HSE06 hybrid DFT predicts that monoclinic As5O24Rb2SbTh4 (space group C2) has a calculated min. direct gap of 5.37 eV.
HSE06 hybrid DFT gives Ag2MgGeO4 (space group P2/m) a calculated min. direct gap of 2.19 eV.
HSE06 hybrid DFT gives orthorhombic O3W (space group Pnma) a calculated min. direct gap of 3.01 eV and a ρ_calc of 7.00 g/cm3. In the lab, O3W (P21/c) shows a smallest direct gap of 3.5 eV (direct optical gap, photoelectrochemical). In the lab, O3W (monoclinic, P21/c) shows a density of 7.2 g/cm³.
HSE06 hybrid DFT predicts that Ba2La2O5 (space group P-3m1) has a calculated min. direct gap of 4.07 eV.
HSE06 hybrid DFT gives monoclinic Cu2Se3Si (space group Cc) a calculated min. direct gap of 1.40 eV.
HSE06 hybrid DFT gives BaSnN2 (space group P212121) a calculated min. direct gap of 2.67 eV and a calculated band gap with SOC of 2.62 eV.
HSE06 hybrid DFT gives monoclinic Cu3K3S7W2 (space group P21) a calculated min. direct gap of 0.41 eV and a calculated band gap with SOC of 0.35 eV.
r2SCAN meta-GGA gives tetragonal HNaOSr (space group P4/nmm) a calculated min. direct gap of 4.16 eV and a calculated band gap with SOC of 3.99 eV.
HSE06 hybrid DFT gives orthorhombic O3SeZn (space group Pnma) a calculated min. direct gap of 5.40 eV and a calculated band gap with SOC of 5.19 eV.
HSE06 hybrid DFT gives chalcopyrite As2CdGe a calculated min. direct gap of 0.44 eV. When it is measured, the band gap is 0.53 eV (0 K).
PBE0 predicts that orthorhombic BaGeN2O3Y2 (space group Fmmm) has a calculated min. direct gap of 4.40 eV, a calculated band gap with SOC of 4.14 eV, a ρ_calc of 6.25 g/cm3 and an energy above the convex hull of competing phases of 163 meV atom⁻¹.
HSE06 hybrid DFT gives orthorhombic CuMg4O5 (space group Pnnm) a calculated min. direct gap of 3.67 eV, a ρ_calc of 4.27 g/cm3 and an energy above the convex hull of competing phases of 28 meV atom⁻¹.